## galaxite (manganese aluminate)
r²SCAN results
largest atom-resolved magnetic moment: 3.95 μ_B
Js: 0.00 T
energy change from FM to the most stable non-FM ordering: -40 meV per magnetic atom
experimental value: ordered moment = 3.7 μB (spinel, for Mn, neutron diffraction)

## mu-W6Fe7
r²SCAN results
largest atom-resolved magnetic moment: 2.63 μ_B
Js: 0.00 T
magnitude of the spin polarization at the Fermi level: 0.00 %
energy change from FM to the most stable non-FM ordering: -10 meV per magnetic atom

## Y3MnCo8 in R-3m, rhombohedral
r²SCAN results
largest atom-resolved magnetic moment: 3.25 μ_B
Js: 0.90 T
magnitude of the spin polarization at the Fermi level: 63 %
energy change from FM to the most stable non-FM ordering: 63 meV per magnetic atom

## Fe4(P4O13)(PO4)(P2O7) in P-1
r2SCAN+U results
remark: the magnetic order is undecided
largest atom-resolved magnetic moment: 4.03 μ_B
Js: 0.13 T
energy change from FM to the most stable non-FM ordering: -14 meV per magnetic atom

## hcp iron
r²SCAN results
largest atom-resolved magnetic moment: 2.87 μ_B
Js: 2.65 T
magnitude of the spin polarization at the Fermi level: 74 %
energy change from FM to the most stable non-FM ordering: 109.7 meV per magnetic atom
experimental value: Fe (fcc, Fm-3m): ordered moment = 0.7 μB (for Fe, metastable fcc phase); Fe (phase not stated): saturation magnetisation = 2.18 T (77 K)

## TbMn4Al8 in I4/mmm, tetragonal
r²SCAN results
remark: 4f moments left out
largest atom-resolved magnetic moment: 2.75 μ_B
Js: 0.00 T
magnitude of the spin polarization at the Fermi level: 0.00 %
energy change from FM to the most stable non-FM ordering: -21 meV per magnetic atom

## TiV2N in P4/nmm, tetragonal
r²SCAN results
largest atom-resolved magnetic moment: 0.92 μ_B
Js: 0.00 T
magnitude of the spin polarization at the Fermi level: 0.00 %
energy change from FM to the most stable non-FM ordering: -34 meV per magnetic atom

## ZnFe2Cl8 in C2/m
r2SCAN+U+rVV10 results
largest atom-resolved magnetic moment: 4.04 μ_B
Js: 0.00 T
energy change from FM to the most stable non-FM ordering: -8 meV per magnetic atom